Computed values

With DFT-r2SCAN, we obtain for Co2NiAl3 (C2/m) (-3% biaxial strain in the (001) plane) an average volume per atom of 11.5 A^3/atom.
With DFT-PBEsol, we obtain for Sr4In6O12Te (I-43m) an E_f of -1.82 eV per atom.
Calculations on BaGeP2 (I-42d) with optB88-vdW (remark: doubtful: it includes the strain energy of another functional's geometry) yield an E_f of -0.64 eV per atom.
With r2SCAN+D3(BJ), we obtain for PtSe2 (R-3m) (at 0.5 GPa) (remark: without LO-TO splitting) a highest phonon wavenumber at q = 0 (without LO–TO splitting) of 232 cm^-1.